First-principles data

tetragonal CaAu4Cd2 (space group I4/mmm) / r2SCAN meta-GGA / ħω_max: 25 meV
Ba2MgBiSb (space group Cmc21), holes / HSE06 + spin-orbit coupling / peak τ-scaled power factor σS²/τ at room temperature: 4.2 ×10¹⁰ W/(m K² s) / peak τ-scaled power factor σS²/τ at 600 K: 12 ×10¹⁰ W/(m K² s) / peak τ-scaled power factor σS²/τ at 900 K: 19 ×10¹⁰ W/(m K² s)